DFT results

[HSE06 on r2SCAN+rVV10 geometries] vacuum-separated Hf0.5Zr0.5O2 (001) slab containing 6 cation planes and constructed from the tetragonal structure (space group P42/nmc), indexed on a 3.6 × 3.6 × 5.2 Å cell, Hf and Zr in alternate planes, with 1 × (3 O replaced by 2 N) on each face per 26 Å² cell (remark: not checked against measurements): ΔE_bulk of the parent phase relative to the m-phase (P21/c) = 124.3 meV per cation
[LDA on r2SCAN+rVV10 geometries] vacuum-separated ZrO2 (110) slab containing 6 cation planes and constructed from the tetragonal structure (space group P42/nmc), Miller indices referred to a 3.6 × 3.6 × 5.2 Å cell, NH substituted for O, 2 per 26 Å² surface cell on each side (remark: not checked against measurements): ΔE_bulk of the parent phase relative to the m-phase (P21/c) = 54.7 meV per cation
[HSE06 on r2SCAN+rVV10 geometries] isolated slab with 2 metal-atom layers built from bulk ferroelectric Pca21 HfO2 in the (111) orientation, c is the polar axis, no adsorbates, in-plane lattice allowed to relax, areas and surface polarity labels refer to the as-cut slab (remark: not checked against measurements): ΔE_bulk of the parent phase relative to the m-phase (P21/c) = 72.4 meV per cation